Simulation summary

With r2SCAN+rVV10, we obtain for H2O adsorbed on a full inhibitor layer of methanethiol (bound by MeSH + OH* → CH3S* + H2O; 3.3 per nm²) on non-crystalline HfO₂ with 6.7 surface OH groups per square nanometer (lateral cell area: 1.19 nm²) (remark: one patch of a glass that a learned potential made) a d_min(O_molecule–Hf_surface) of 2.31 Å, a d_min(H_molecule–S_surface) of 2.11 Å, a maximum O-H bond elongation upon adsorption of 4 % and a total Bader charge of the adsorbed molecule of -0.04 e.